First-principles data

Q: What does PET-MAD-S 1.6 (machine-learned potential) give for AlAuCa (P4/nmm, tetragonal)?
A: The formation energy per atom is -0.71 eV atom⁻¹.

Task: estimate the r2SCAN meta-GGA result for CuPt$_2$Mo (Pmmm, orthorhombic).
Answer: formation energy per atom -0.24 eV atom⁻¹

Q: What does r2SCAN meta-GGA give for Al$_7$GaP$_8$ (P3m1, trigonal)?
A: The formation energy per atom is -0.71 eV atom⁻¹.

Q: What does HSE06 hybrid DFT give for Zn$_6$CuMn (P4/mmm, tetragonal)?
A: The formation energy per atom is -0.04 eV atom⁻¹.

Task: estimate the DFT-LDA result for GaAu$_2$Sr (R-3m, rhombohedral).
Answer: formation energy per atom -0.60 eV atom⁻¹

Task: estimate the SevenNet-0 (machine-learned potential) result for SnZnS$_3$ (R-3, rhombohedral) (remark: doubtful: it relaxed to a cell whose proportions differ from the given one's by over 8%).
Answer: formation energy per atom -0.46 eV atom⁻¹

Task: estimate the HSE06 hybrid DFT result for In2CuO4 (I4/mmm).
Answer: formation energy per atom -0.76 eV atom⁻¹

Task: estimate the r2SCAN+rVV10 result for In$_2$AlLaO$_6$ (R-3, rhombohedral) (remark: doubtful: it includes the strain energy of another functional's geometry).
Answer: formation energy per atom -2.66 eV atom⁻¹

Q: What does DFT-LDA give for SnAl$_4$O$_8$ (C2/m, monoclinic) (remark: doubtful: it includes the strain energy of another functional's geometry)?
A: The formation energy per atom is -3.11 eV atom⁻¹.

Q: What does GGA-PBEsol give for TlKSeS (Ima2, orthorhombic)?
A: The formation energy per atom is -0.64 eV atom⁻¹.

Task: estimate the vdW-DF-cx result for Bi$_4$Ga$_4$HgTe (R3m, rhombohedral) (remark: doubtful: it includes the strain energy of another functional's geometry).
Answer: formation energy per atom 0.05 eV atom⁻¹

Task: estimate the optB86b-vdW result for AlCuNiTi (F-43m, cubic).
Answer: formation energy per atom -0.49 eV atom⁻¹

Q: What does PET-MAD-S 1.6 (machine-learned potential) give for Ga$_3$MgCa (I-4m2, tetragonal)?
A: The formation energy per atom is -0.44 eV atom⁻¹.

Task: estimate the PBEsol+D3 result for AgRbH$_2$I$_4$ (I222, orthorhombic).
Answer: formation energy per atom -0.68 eV atom⁻¹

Q: What does r2SCAN meta-GGA give for NbTa$_2$Cs$_3$O$_9$ (Cmmm, orthorhombic)?
A: The formation energy per atom is -2.57 eV atom⁻¹.

Q: What does DFT-LDA give for SnZr$_2$Se$_3$Te$_3$ (P3m1, trigonal)?
A: The formation energy per atom is -0.85 eV atom⁻¹.